Calculated properties

When tetragonal SnZrTe (#129) is calculated with PET-OMAD-S (machine-learned potential), the elastic constant C44 is 49.21 GPa, the Poisson's ratio (Hill average) is 0.258, the longitudinal speed of sound in a polycrystal is 4.433 km/s, the transverse speed of sound in a polycrystal is 2.531 km/s and the elastic Debye temperature is 291.8 K.